First-principles data

- TaAgCuAl [P4mm]: SevenNet-0 (machine-learned potential) (remark: doubtful: it relaxed to a cell whose proportions differ from the given one's by over 8%; without LO-TO splitting) highest optical phonon frequency at Γ 358 cm^-1
- WVTa2C2 [P3m1, No. 156]: PBEsol (remark: without LO-TO splitting) highest optical phonon frequency at Γ 692 cm^-1